crystal & space group & system & theory & remark & result \\
\hline
Si-I & - & complex formed by substitutional Ga and substitutional B (GaSi–BSi), charge -1, spin 1/2, about C3v symmetry, nucleus: Si with 4 Si at 2.36 Å, 6.47 Å from the atom with the most spin, mean of 3 alike & DD-PBE0 on HSE06 geometries & probably depends on the cell's size & net spin on the atom (in its Voronoi cell) 0.011 electrons \\
4H-SiC & P63mc & N on C's site next to interstitial N, 4H polytype, charge +1, spin 1/2, on the quasi-cubic site of C, about Cs symmetry, nucleus: Si with 4 C at 1.80 to 1.88 Å, 1.8 Å from the atom with the most spin, mean of 2 alike & DD-PBE0 on HSE06 geometries & - & net spin on the atom (in its Voronoi cell) 0.009 electrons \\
zinc-blende Si0.5Ge0.5 & - & complex formed by a Si-site vacancy and a substitutional P impurity at the Ge site (VSi–PGe), an ordered alloy, charge -1, spin 1, about C3v symmetry, nucleus: Si with 4 Ge at 2.40 Å, 6.17 Å from the atom with the most spin, mean of 3 alike & DFT-HSE06 & the ground state is unsure & net spin on the atom (in its Voronoi cell) 0.011 electrons; net s spin on the atom (in its PAW sphere) 0.001 electrons; net p spin on the atom (in its PAW sphere) 0.004 electrons \\
anatase TiO2 & I4_1/amd & substitutional Fe impurity at the Ti site (FeTi), charge +2, spin 2, about Cs symmetry, nucleus: Fe with 6 O at 1.78 to 1.90 Å, part of the defect and with the most spin & DD-PBE0 on HSE06 geometries & a lower, rearranged state exists & net spin on the atom (in its Voronoi cell) 2.512 electrons \\
monoclinic HfO2 & P21/c & In on Hf's site next to a vacancy of O, charge +2, spin 1/2, on the O site with 3 Hf at a mean 2.08 Å, about C1 symmetry, nucleus: Hf with 7 O at 2.04 to 2.26 Å, 4.56 Å from the atom with the most spin & DFT-HSE06 & - & net spin on the atom (in its Voronoi cell) 0.002 electrons; net p spin on the atom (in its PAW sphere) 0.001 electrons; net d spin on the atom (in its PAW sphere) 0.001 electrons \\
β-Si3N4 & - & complex formed by a N-site vacancy and a substitutional P impurity at the Si site (VN–PSi), charge -1, spin 1/2, on the N site with 3 Si at a mean 1.74 Å, about C1 symmetry, nucleus: Si with 3 N at 1.78 to 1.83 Å, 2.82 Å from the atom with the most spin & r2SCAN on HSE06 geometries & this charge is never the stable one & net spin on the atom (in its Voronoi cell) 0.201 electrons \\
InGaZnO4 & P2/m & substitutional Se impurity at the O site (SeO), Ga and Zn ordered in rows, charge +3, spin 1/2, on the O site with 1 Ga and 3 In at a mean 2.15 Å, about C1 symmetry, nucleus: Se with 1 O at 1.84 Å, 2 In at 2.50 to 2.89 Å and 1 Ga at 2.63 Å, part of the defect and with the most spin & DD-PBE0 on HSE06 geometries & this charge is never the stable one & net spin on the atom (in its Voronoi cell) 0.461 electrons \\
α-quartz SiO2 & P3_221 & complex formed by a Si-site vacancy and a substitutional P impurity at the Si site (VSi–PSi), charge 0, spin 1/2, about C1 symmetry, nucleus: Si with 4 O at 1.60 to 1.69 Å, 2.44 Å from the atom with the most spin & DFT-HSE06 & - & net spin on the atom (in its Voronoi cell) 0.005 electrons; net s spin on the atom (in its PAW sphere) -0.001 electrons; net d spin on the atom (in its PAW sphere) 0.003 electrons \\
zinc-blende InP & F-43m & interstitial In, charge +2, spin 1/2, about Td symmetry, nucleus: P with 4 In at 2.54 to 2.57 Å, 6.46 Å from the atom with the most spin, mean of 12 alike & DD-PBE0 on HSE06 geometries & - & net spin on the atom (in its Voronoi cell) 0.013 electrons \\
HfSiO4 & I41/amd & Si on Hf's site, charge +1, spin 1/2, about C1 symmetry, nucleus: Si with 5 O at 1.74 to 1.87 Å and 1 Si at 2.54 Å, part of the defect, 3.05 Å from the atom with the most spin & DFT-HSE06 & a lower, rearranged state exists & net spin on the atom (in its Voronoi cell) -0.002 electrons \\
cubic GaP & - & P self-interstitial (P_i), charge 0, spin 1/2, about Cs symmetry, nucleus: P with 1 P at 2.10 Å and 1 Ga at 2.24 Å, part of the defect and with the most spin & DFT-HSE06 & - & net spin on the atom (in its Voronoi cell) 0.545 electrons; net s spin on the atom (in its PAW sphere) 0.009 electrons; net p spin on the atom (in its PAW sphere) 0.293 electrons; net d spin on the atom (in its PAW sphere) 0.002 electrons \\
zinc-blende GaAs & - & complex formed by a H interstitial and a Ga-site vacancy (H_i–V_Ga), charge -1, spin 1/2, about Cs symmetry, nucleus: Ga with 4 As at 2.46 to 2.49 Å, 2.47 Å from the atom with the most spin, mean of 2 alike & DFT-HSE06 & probably depends on the cell's size & net spin on the atom (in its Voronoi cell) 0.031 electrons; net s spin on the atom (in its PAW sphere) 0.001 electrons; net p spin on the atom (in its PAW sphere) 0.021 electrons; net d spin on the atom (in its PAW sphere) 0.006 electrons \\
A-type La2O3 & - & La-site vacancy (VLa), charge -2, spin 1/2, about Cs symmetry, nucleus: La with 7 O at 2.30 to 2.96 Å, 2.86 Å from the atom with the most spin, mean of 2 alike & DFT-HSE06 & this charge is never the stable one; the state is in doubt & net spin on the atom (in its Voronoi cell) -0.008 electrons; net s spin on the atom (in its PAW sphere) -0.001 electrons; net p spin on the atom (in its PAW sphere) -0.002 electrons; net d spin on the atom (in its PAW sphere) -0.004 electrons; net f spin on the atom (in its PAW sphere) -0.001 electrons \\
wurtzite ZnO & P6_3mc & substitutional Mn impurity at the Zn site (MnZn), charge +1, spin 2, about Cs symmetry, nucleus: Mn with 4 O at 1.88 to 1.94 Å, part of the defect and with the most spin & r2SCAN on HSE06 geometries & - & net spin on the atom (in its Voronoi cell) 3.701 electrons \\